Simulation summary

Formula; Space group; System; Functional; Result
VTlBa₂O₆; Fm3̄m, No. 225; -; r2SCAN; V/N 14 Å³ per atom
In₃Rh₂; P3̄m1, No. 164; under uniaxial strain of -1.6% in the [0001] direction; HSE06; V/N 19 Å³ per atom
hcp elemental iron; -; (112̄0) in-plane biaxial strain of +1.5%; PET-OMat-S (machine-learned potential); lowest ω_opt(Γ) (< 0 if imaginary) 215.1 1/cm
ordered K₀.₅Na₀.₅ZnAs; P3̄m1, No. 164; -; PET-OMAD-S+D3(BJ) (machine-learned potential); V/N 22 Å³ per atom
ordered PbS₀.₂₅Se₀.₅Te₀.₂₅; P2/m, No. 10; +1.6% biaxial strain parallel to (001), zero out-of-plane strain; GFN1-xTB (tight binding); lowest ω_opt(Γ) (< 0 if imaginary) -103.2 1/cm
Cu₄Au; I4/m, No. 87; -; PBEsol; incompressibility 170 GPa
Zn₂HfMg; Fm3̄m, No. 225; -; MACE-MPA-0 (machine-learned potential); formation energy per atom -0.1 eV/atom
MoAlC; P4/nmm; on the lattice of NbAlC; PBEsol; c-axis resistivity–mean free path product 44.02 10⁻¹⁶ Ω m²